Within r2SCAN, Mg2SiO4 (space group Cmc21) is found to have a lowest Γ-point phonon frequency excluding acoustic modes (imaginary reported as negative) of 104.5 cm^-1, a direction-averaged optical dielectric constant of 3.085 and a directionally averaged long-wavelength refractive index of 1.756. Experimentally, Mg2SiO4 (forsterite) has a refractive index of 1.67 (at 589 nm, single value for birefringent crystal). Within r2SCAN, ScTiPt4Al2 (space group P4/mmm) is found to have a lowest Γ-point phonon frequency excluding acoustic modes (imaginary reported as negative) of -56.66 cm^-1. Within SevenNet-0 (machine-learned potential), Lu₃YSb₂S₂ (space group Cm) is found to have a lowest Γ-point phonon frequency excluding acoustic modes (imaginary reported as negative) of 49.29 cm^-1. AuAgCs₂Te₂ (space group P6̄m2) was studied in N12, where its lowest Γ-point phonon frequency excluding acoustic modes (imaginary reported as negative) equals 34.53 cm^-1. Within PBEsol, Hg2STe (space group I-42d) is found to have a lowest Γ-point phonon frequency excluding acoustic modes (imaginary reported as negative) of 20.84 cm^-1. Within PBEsol, orthorhombic cesium lead bromide (space group Pnma) (uniaxially strained by -0.8% along [010]) is found to have a lowest Γ-point phonon frequency excluding acoustic modes (imaginary reported as negative) of 18.66 cm^-1, a direction-averaged optical dielectric constant of 4.092 and a directionally averaged long-wavelength refractive index of 2.023. Within PET-OMAD-S (machine-learned potential), LuSbO₄ (space group P2/c) is found to have a lowest Γ-point phonon frequency excluding acoustic modes (imaginary reported as negative) of 89.24 cm^-1. Au₃Co (space group P4/mmm) was studied in HSE12s (remark: not the ground state), where its lowest Γ-point phonon frequency excluding acoustic modes (imaginary reported as negative) equals 55.33 cm^-1.